Calculated properties

At the HSE06//r2SCAN+rVV10 level, the removal of one surface atom as AlF3(g) on fluorine-exchanged hydroxylated α-Al2O3(0001) (15.3 bridging OH nm⁻², 10.2 nm⁻² of them replaced by F) (surface unit cell of 1.37 nm²) (remark: not checked against measurements; an upper bound) shows a removal energy (at the easiest site found, with any ligands taken from the surface) of 3.72 eV.
At the rev-vdW-DF2//r2SCAN+rVV10 level, the removal of one surface atom as SiF(g) on partially F-substituted Si(110):H (one H per top Si atom, 0.8 H nm⁻² exchanged for F) (surface unit cell of 1.25 nm²) (remark: not checked against measurements; an upper bound) shows a removal energy (at the easiest site found, with any ligands taken from the surface) of 5.21 eV.